Simulation summary

We ran r²SCAN on r²SCAN+rVV10 geometries on a C atom (bonded to 3 H and N; one of 2 alike) of intact adsorbed 1,3-dimethylimidazol-2-ylidene on O(2×2)/Ru(0001) surface with hcp-site O at 1/4 ML coverage (coverage = 0.99/nm2) (remark: a bond of the surface opens) and found that its ground-state partial charge on C from Bader analysis is 0.29 e, its C Bader charge (core-hole state, incl. hole charge) is -0.80 e and its screening electrons gained by the adsorbate with the core hole (Bader count, which overstates charge transfer) is 0.60.

When a C atom (in C4H10Al; bonded to 3 H and C; one of 2 alike) of the adsorbed product of the step O-H* + AlEt3 → O-AlEt2* + C2H6 on amorphous HfO2 bearing 6.7 OH groups per square nanometer (coverage = 0.84/nm2) is calculated with r²SCAN on r²SCAN+rVV10 geometries (remark: one small patch, and a learned potential made the glass; the product may have lower forms), the ground-state partial charge on C from Bader analysis is 0.00 e, the C Bader charge (core-hole state, incl. hole charge) is -1.06 e, the screening electrons gained by the adsorbate with the core hole (Bader count, which overstates charge transfer) is 0.06 and the spread of initial-state C 1s binding-energy shifts over like sites (maximum minus minimum) is 0.31 eV.

When a C atom (in C2HF3O2; bonded to 3 F and C) of reacted CF3COOH (inserted into a surface Si-Si bond) on Si(100)-(2×1), with one OH and one H on each dimer, and every OH on the same side of the row (coverage 0.85 per nm²) is calculated with r²SCAN on r²SCAN+rVV10 geometries (remark: other products may be lower; less sure, as electrons probably drifted into a level that the hole pulls down), the C Bader charge (core-hole state, incl. hole charge) is 0.89 e and the screening electrons gained by the adsorbate with the core hole (Bader count, which overstates charge transfer) is 0.23.

We ran r²SCAN on r²SCAN+rVV10 geometries on a C atom (bonded to H and 2 C, and to 2 W of the surface; C-C 1.44 to 1.45 Å, C-surface W 2.56 to 2.57 Å) of intact adsorbed PhSH on adsorbate-free W (110) facet (coverage = 0.88/nm2) (remark: at best metastable, as a reacted form is lower) and found that its ground-state partial charge on C from Bader analysis is -0.17 e, its C Bader charge (core-hole state, incl. hole charge) is -1.24 e and its screening electrons gained by the adsorbate with the core hole (Bader count, which overstates charge transfer) is 0.84.

We ran r²SCAN on r²SCAN+rVV10 geometries on a C atom (in C2H7OSi; bonded to 3 H and Si; one of 2 alike) of the adsorbed product of the step O-SiMe2(NMe2)* + H2O → O-SiMe2(OH)* + HNMe2 (earlier: SiMe2(NMe2)2 binds at O-H and loses NMe2 as HNMe2) on amorphous SiO2 bearing 4.1 OH groups per square nanometer (coverage = 0.69/nm2) (remark: one small patch, and a learned potential made the glass; the surface is metastable, as it has a lower form; the product may have lower forms) and found that its ground-state partial charge on C from Bader analysis is -0.71 e, its C Bader charge (core-hole state, incl. hole charge) is -1.39 e and its screening electrons gained by the adsorbate with the core hole (Bader count, which overstates charge transfer) is 0.07.

We ran r²SCAN on r²SCAN+rVV10 geometries on a C atom (bonded to O and 2 C, and to Ir of the surface; C-O 1.41 Å, C-C 1.44 to 1.50 Å, C-surface Ir 2.17 Å) of intact adsorbed acetylacetone (enol) on adsorbate-free Ir (111) facet (coverage = 0.98/nm2) and found that its ground-state partial charge on C from Bader analysis is 0.41 e, its C Bader charge (core-hole state, incl. hole charge) is -0.60 e and its screening electrons gained by the adsorbate with the core hole (Bader count, which overstates charge transfer) is 0.87.

When a C atom (bonded to O and Ru, and to 2 Mo of the surface) of intact adsorbed RuCpEt(CO)2 on adsorbate-free Mo (110) facet (coverage = 0.89/nm2) is calculated with r²SCAN on r²SCAN+rVV10 geometries, the ground-state partial charge on C from Bader analysis is 0.17 e, the C Bader charge (core-hole state, incl. hole charge) is -0.47 e and the screening electrons gained by the adsorbate with the core hole (Bader count, which overstates charge transfer) is 1.05.

When a C atom (bonded to F and 2 C, and to Rh of the surface; one of 2 alike) of intact adsorbed hexafluorobutadiene on adsorbate-free Rh (111) facet (coverage = 1.01/nm2) is calculated with r²SCAN on r²SCAN+rVV10 geometries, the ground-state partial charge on C from Bader analysis is 0.52 e, the C Bader charge (core-hole state, incl. hole charge) is -0.38 e and the screening electrons gained by the adsorbate with the core hole (Bader count, which overstates charge transfer) is 0.98.

When a C atom (bonded to 2 H and C, and to Si of the surface; one of 2 alike) of intact adsorbed C2H4 on CoSi2(111) (bare, Si-Co-Si termination) (coverage = 0.91/nm2) is calculated with r²SCAN on r²SCAN+rVV10 geometries, the ground-state partial charge on C from Bader analysis is -0.60 e, the C Bader charge (core-hole state, incl. hole charge) is -1.31 e and the screening electrons gained by the adsorbate with the core hole (Bader count, which overstates charge transfer) is 0.53.

When a C atom (bonded to 3 H and C) of intact adsorbed EtSH on bare cubic TaN(100), distorted (coverage 0.65 per nm²) is calculated with r²SCAN on r²SCAN+rVV10 geometries (remark: the thin slab distorts; the surface is metastable, as it has a lower form), the ground-state partial charge on C from Bader analysis is 0.06 e.

When a C atom (bonded to 2 H and 2 C; one of 2 alike) of intact adsorbed BuNH2 on bare TiN(100) (coverage 0.86 per nm²) is calculated with r²SCAN on r²SCAN+rVV10 geometries (remark: the hole is probably overscreened in this small cell), the C Bader charge (core-hole state, incl. hole charge) is -1.10 e and the screening electrons gained by the adsorbate with the core hole (Bader count, which overstates charge transfer) is 0.61.

When a S dopant on a Si site in 4H-SiC in #186 (4H polytype, charge 0, on the Si site with 4 C at 1.88 to 1.89 Å, atom: C with 3 Si at 1.77 to 1.78 Å, 2.5 Å from the defect) is calculated with r²SCAN, the ground-state q_Bader(C) is -2.58 e and the Bader charge difference Δq of C (defective minus pristine crystal) is 0.15 e.

When a C atom (bonded to 3 H and C; one of 2 alike) of intact adsorbed SiH3(NEt2) on amorphous Al2O3 with 7.2 OH per nm² (coverage 0.90 per nm²) is calculated with r²SCAN on r²SCAN+rVV10 geometries (remark: one small patch, and a learned potential made the glass; the surface is metastable, as it has a lower form), the ground-state partial charge on C from Bader analysis is -0.04 e, the C Bader charge (core-hole state, incl. hole charge) is -1.09 e, the screening electrons gained by the adsorbate with the core hole (Bader count, which overstates charge transfer) is 0.08 and the spread of initial-state C 1s binding-energy shifts over like sites (maximum minus minimum) is 0.33 eV.

When a C atom (bonded to 3 H and C; one of 2 alike) of intact adsorbed HNEt2 on clean RuAl(110) slab (coverage = 1.00/nm2) is calculated with r²SCAN on r²SCAN+rVV10 geometries, the ground-state partial charge on C from Bader analysis is 0.02 e, the C Bader charge (core-hole state, incl. hole charge) is -1.10 e and the screening electrons gained by the adsorbate with the core hole (Bader count, which overstates charge transfer) is 0.41.

When a C atom (bonded to 3 H and C; one of 8 alike) of gaseous tetraisopropoxohafnium (Hf(OiPr)4) (isolated molecule) is calculated with r²SCAN on r²SCAN+rVV10 geometries, the ground-state partial charge on C from Bader analysis is 0.03 e and the C Bader charge (core-hole state, incl. hole charge) is -1.09 e.

When a C atom (in C4H12HfO4; bonded to 3 H and O; C-O 1.46 Å) of reacted Hf(OMe)4 (inserted into a surface Ge-Si bond) on Si0.5Ge0.5(100)-(2×1), with one H on each dimer atom (coverage 0.82 per nm²) is calculated with r²SCAN on r²SCAN+rVV10 geometries (remark: one random arrangement of the alloy; other products may be lower), the ground-state partial charge on C from Bader analysis is 0.33 e.

When a C atom (bonded to 3 H and Al; one of 2 alike) of intact adsorbed AlMe3 on clean NiAl(110) slab (coverage = 1.08/nm2) is calculated with r²SCAN on r²SCAN+rVV10 geometries, the ground-state partial charge on C from Bader analysis is -0.71 e, the C Bader charge (core-hole state, incl. hole charge) is -1.34 e and the screening electrons gained by the adsorbate with the core hole (Bader count, which overstates charge transfer) is 0.44.

When a C atom (bonded to H, N and C; one of 2 alike) of intact adsorbed pyridine on adsorbate-free Cu (111) facet (coverage = 1.14/nm2) is calculated with r²SCAN on r²SCAN+rVV10 geometries, the ground-state partial charge on C from Bader analysis is 0.49 e, the C Bader charge (core-hole state, incl. hole charge) is -0.76 e and the screening electrons gained by the adsorbate with the core hole (Bader count, which overstates charge transfer) is 0.86.

When a C atom (in C2H5S; bonded to 2 H, C and S) of reacted EtSH (split into C2H5S (on Zr) and H (on O)) on hydroxyl-covered monoclinic ZrO2(-111) with a bridging OH density of 4.5 × 10¹⁴ cm⁻² (coverage = 0.75/nm2) is calculated with r²SCAN on r²SCAN+rVV10 geometries (remark: other products may be lower), the ground-state partial charge on C from Bader analysis is -0.03 e, the C Bader charge (core-hole state, incl. hole charge) is -1.07 e and the screening electrons gained by the adsorbate with the core hole (Bader count, which overstates charge transfer) is 0.21.